At the r²SCAN+rVV10 level, Cl-adsorbed Cu(100) (θ = 15.8 Cl/nm², initially adsorbate-free surface) (cell area 1.01 nm²) (remark: a rebuilt layer, which a real surface needn't reach; from a provisional projection) shows an avg. ICOHP(Cu–Cu) of intact backbonds before modification (lifted surface Cu bound to 3 added Cl) of -1.09 eV and an ICOHP averaged over the remaining back bonds to Cu after the modification step, for a lifted surface Cu bonded to 3 of the added Cl atoms of -0.59 eV.